DFT results

Cu2HgSnTe3S (space group Cm)
functional: r²SCAN with spin–orbit coupling
remark: The undoped crystal's own electrons and holes change the coefficient by 10 μV/K or more up to 10²⁰ per cm³ at 300 K, up to 10²⁰ at 600 K and up to 10²⁰ at 900 K, and the second set's often at heavier doping and lower temperature too. Those values, of which some even have their sign reversed, hang on the overlap, and on giving electrons and holes the same relaxation time. r2SCAN can close a real gap. HSE06 gives these bands a gap of 0.25 eV
intrinsic Seebeck coefficient along the direction of highest electrical conductivity at 300 K: 24 μV K⁻¹
intrinsic Seebeck coefficient along the direction of highest electrical conductivity at 600 K: 9 μV K⁻¹
intrinsic Seebeck coefficient along the direction of highest electrical conductivity at 900 K: -7 μV K⁻¹
intrinsic thermopower along the second most conductive direction at 300 K: -15 μV K⁻¹
intrinsic thermopower along the second most conductive direction at 600 K: -30 μV K⁻¹
intrinsic thermopower along the second most conductive direction at 900 K: -38 μV K⁻¹

ordered Mg0.25Hg0.75Te (space group P-43m)
functional: HSE06 with spin–orbit coupling
intrinsic Seebeck coefficient at 300 K: -626 μV K⁻¹
intrinsic Seebeck coefficient at 600 K: -302 μV K⁻¹
intrinsic Seebeck coefficient at 900 K: -197 μV K⁻¹

AgBiMo2O8 (space group I-4m2)
functional: r²SCAN with spin–orbit coupling
intrinsic Seebeck coefficient at 900 K: -827 μV K⁻¹

Hg4SeS3 (space group Pmn21)
functional: r²SCAN with spin–orbit coupling
remark: The undoped crystal's own electrons and holes change the coefficient by 10 μV/K or more up to 10¹⁹ per cm³ at 300 K, up to 10²⁰ at 600 K and up to 10²⁰ at 900 K, and the second set's often at heavier doping and lower temperature too. Those values, of which some even have their sign reversed, hang on the overlap, and on giving electrons and holes the same relaxation time. r2SCAN can close a real gap
intrinsic Seebeck coefficient at 300 K: -58 μV K⁻¹
intrinsic Seebeck coefficient at 600 K: -59 μV K⁻¹
intrinsic Seebeck coefficient at 900 K: -58 μV K⁻¹

V2WO8 (space group Cm)
functional: r²SCAN with spin–orbit coupling
intrinsic Seebeck coefficient at 900 K: -233 μV K⁻¹

Ba2Ag2HfSe5 (space group C2/m)
functional: HSE06 with spin–orbit coupling
intrinsic Seebeck coefficient at 600 K: -30 μV K⁻¹
intrinsic Seebeck coefficient at 900 K: -78 μV K⁻¹

CaY2Te4 (space group P2/m)
functional: HSE06 with spin–orbit coupling
intrinsic Seebeck coefficient at 600 K: -121 μV K⁻¹
intrinsic Seebeck coefficient at 900 K: -122 μV K⁻¹

Ba5Hf4S13 (space group I4/mmm)
functional: HSE06 with spin–orbit coupling
intrinsic Seebeck coefficient at 900 K: -552 μV K⁻¹

Ag2Bi2O2SeS (space group P4mm)
functional: HSE06 with spin–orbit coupling
intrinsic Seebeck coefficient at 600 K: -306 μV K⁻¹
intrinsic Seebeck coefficient at 900 K: -241 μV K⁻¹

AgPSe3F6 (space group C2/m)
functional: r²SCAN with spin–orbit coupling
intrinsic Seebeck coefficient at 900 K: 189 μV K⁻¹

AgCuHgGeS4 (space group I-4)
functional: r²SCAN with spin–orbit coupling
remark: The undoped crystal's own electrons and holes change the coefficient by 10 μV/K or more up to 10¹⁸ per cm³ at 300 K, up to 10¹⁹ at 600 K and up to 10²⁰ at 900 K, and the second set's often at heavier doping and lower temperature too. Those values, of which some even have their sign reversed, hang on the gap, and on giving electrons and holes the same relaxation time. r2SCAN usually makes a gap too narrow. HSE06 gives these bands a gap of 1.03 eV
intrinsic Seebeck coefficient at 300 K: -348 μV K⁻¹
intrinsic Seebeck coefficient at 600 K: -164 μV K⁻¹
intrinsic Seebeck coefficient at 900 K: -116 μV K⁻¹

AgInGeSe4 (space group I-4)
functional: r²SCAN with spin–orbit coupling
intrinsic Seebeck coefficient along the a axis at 900 K: -658 μV K⁻¹
undoped thermopower at 900 K with ∇T along c: -535 μV K⁻¹

Ca2MgAs2 (space group Cmc21)
functional: HSE06 with spin–orbit coupling
intrinsic Seebeck coefficient at 900 K: -474 μV K⁻¹

Co3InSnS2 (space group R-3m)
functional: r²SCAN with spin–orbit coupling
remark: The undoped crystal's own electrons and holes change the coefficient by 10 μV/K or more up to 10¹⁹ per cm³ at 300 K, up to 10²⁰ at 600 K and up to 10²¹ at 900 K, and the second set's often at heavier doping and lower temperature too. Those values hang on the gap, and on giving electrons and holes the same relaxation time. r2SCAN usually makes a gap too narrow. HSE06 gives these bands a gap of 0.62 eV
intrinsic Seebeck coefficient at 300 K: 142 μV K⁻¹
intrinsic Seebeck coefficient at 600 K: 70 μV K⁻¹
intrinsic Seebeck coefficient at 900 K: 33 μV K⁻¹

Yb4Mg4Fe3H22 (space group P-43m)
functional: HSE06 with spin–orbit coupling
intrinsic Seebeck coefficient at 900 K: -775 μV K⁻¹

hexagonal Rb3Bi
functional: HSE06 with spin–orbit coupling
intrinsic Seebeck coefficient at 300 K: -49 μV K⁻¹
intrinsic Seebeck coefficient at 600 K: -65 μV K⁻¹
intrinsic Seebeck coefficient at 900 K: -76 μV K⁻¹